DFT results

[HSE06 on r²SCAN+rVV10 geometries] AlN with 8.33% cation-site Dy doping in the layered-hexagonal (h-BN-type) phase, layers held planar, σ = 0, single SQS configuration, Al₄₄Dy₄N₄₈ (remark: not checked against measurements): energy relative to the wurtzite phase = 220.5 meV per formula unit
[r²SCAN on r²SCAN+rVV10 geometries] (001)-cut slab of alpha-PbO₂-type GeO₂ (Pbcn) with 3 cationic layers and vacuum on both sides, indexed with a = 4.3 Å, b = 5.3 Å, c = 4.8 Å, no adsorbates (remark: not checked against measurements): energy of the crystal that it was cut from relative to the bulk rutile (P42/mnm) phase = 108.8 meV per cation
[optB88-vdW//rev-vdW-DF2] Al(N(CH₃)₂)2F surface species on the Al-terminated (110) facet of γ-phase TiAl (remark: the same calculation in rev-vdW-DF2 missed its lab check): adsorption energy (negative if bound) = -2.95 eV, formation energy (against Al(s), CH4(g), NH3(g), HF(g) and H2(g)) = -1.32 eV
[ωB97M-V//r²SCAN+rVV10] clean m-HfO₂(1̄11), etch step *Hf + *OH + HBr(g) → *Hf-Br + H2O(g) (HBr turning OH into H2O; once the site has reacted with 1 HBr), simulation cell with a 1.31 nm² cross-section parallel to the surface (remark: not checked against measurements): activation barrier (from the adsorbed state) = 0.21 eV, transition-state energy (relative to the separated reactants) = -0.27 eV, reverse barrier (from the adsorbed products) = 0.55 eV
[r²SCAN-D4//ωB97X-D3(BJ)] gas-phase ion-pair formation e⁻ + Al(CH2SiMe3)Cl2 → AlCl2⁻ + CH2SiMe3⁺ (rearranged) + e⁻ (remark: not checked against measurements): thermochemical threshold energy at 0 K = 7.86 eV
[PBE0-D3(BJ)] gaseous InF3(NMe3): In-F distance (centre to ligand) = 1.953 Å, In-N distance (centre to ligand) = 2.253 Å, intrinsic atomic orbital charge on the central In = 1.58 e, Bader charge on the central In = 2.03 e
[r2SCAN] amorphous 1:4:1 indium-gallium-zinc oxide, O atom (bonded to 3 Ga; 2.83 Å from the defect) at an O vacancy holding one H (charge -1; as H on metal; the missing O was bonded to 1 In and 2 Ga; nearest metals Ga at 1.7 Å, In at 1.8 Å, Ga at 2.3 Å, Ga at 3.2 Å and Ga at 3.3 Å) (remark: such values missed their lab check; a learned potential made the glass; metals trap two of the electrons, and in HSE06 such forms are almost never as stable as charge +1): quadrupole coupling C_Q of ¹⁷O = 5.07 MHz, field-gradient asymmetry η = 0.66
[r2SCAN] c-silicon, Mg interstitial, at the lowest point of the migration energy curve (remark: this method missed its lab check): isotropic principal value of the elastic dipole (positive if it expands the crystal) (charge +2, Fermi level at the valence band top) = 8.5 eV
[r²SCAN on r²SCAN+rVV10 geometries] OH-terminated amorphous InGaZnO₄ (6.9 OH nm⁻²), Cl atom (in AlClHO; bonded to Al) of the adsorbed product of the step O-AlMeCl* + H2O → O-AlCl(OH)* + CH4 (earlier: AlMe2Cl monomer binds at O-H and loses Me as CH4), adsorbate coverage of 0.86 per nm² (remark: one small patch, and a learned potential made the glass; the surface is metastable, as it has a lower form; the product may have lower forms): Bader charge of Cl (ground state) = -0.83 e, Bader charge of Cl (with the core hole, counting its charge) = 0.03 e, adsorbate's gain of Bader electrons with the core hole (which overstates the charge transfer) = 0.14
[r²SCAN+rVV10] propene adsorbed on bare Cu(111), adsorbed without dissociation, 1.14/nm²: shortest bond from adsorbate C to surface Cu = 2.23 Å, largest change in C-C bond length on adsorption = 0.043 Å
[harmonic transition-state theory on r²SCAN+rVV10//rev-vdW-DF2] the reaction NH2* → NH* + H* on Si-terminated tetragonal MoSi2(112) precovered with 16.9 Si per nm², 1.24 nm² cell (remark: the same calculation in rev-vdW-DF2 missed its lab check on clean surfaces' barriers; the surface itself rearranges; the layer rearranges into a lower form than its reference; the layer has a lower arrangement that the search missed; may be too fast, as any rise to the separated fragments isn't counted): log10 of the backward rate constant in s⁻¹ (300 °C, per site at unit coverages) = -6.4
[r2SCAN] zinc oxide in P6₃mc, inversion domain boundary of the type IDB* on (10-10), in-plane biaxial strain of +2% (positive = tensile): expansion normal to the fault = 0.054 Å
[r²SCAN+rVV10//rev-vdW-DF2] SiH₂Cl on the Si-terminated (110) surface of Mo₃Si (remark: the same calculation in rev-vdW-DF2 missed its lab check): formation energy (against SiH4(g), HCl(g) and H2(g)) = -2.02 eV
[PBE0-D3(BJ)//ωB97X-D3(BJ)] dissociative electron attachment to gas-phase IrF₂Cl₂ yielding Cl⁻ and IrF₂Cl (remark: not checked against measurements): thermochemical threshold energy at 0 K = -0.85 eV
[r²SCAN+rVV10] bare Ru(0001) slab, reaction [C4H7O]* + Hf(MeCp)2Me(OMe) → Me* + [C4H7O]Hf(MeCp)2(OMe)* (Hf(MeCp)2Me(OMe) = methoxo(methyl)bis(methylcyclopentadienyl)hafnium) at a full inhibitor layer of butanal (bound by butanal → C4H7O* + ½ H2; 3.8 per nm²), cell footprint 1.57 nm² (remark: not checked against measurements; a product has no bond to the surface, and might desorb): reaction energy (from the separated reactants to the adsorbed products) = -0.81 eV
[r²SCAN+rVV10] brookite-type TiO₂ in which silicon replaces 4 of the titanium atoms in 8 formula units, SG P1, 1 SQS cell, unstressed (remark: not checked against measurements; the brookite cell's phonons weren't tested): shortest lattice constant = 4.906 Å, middle lattice constant = 5.187 Å, longest lattice constant = 8.759 Å, volume per formula unit = 27.85 Å³, largest displacement from an ideal site = 0.22 Å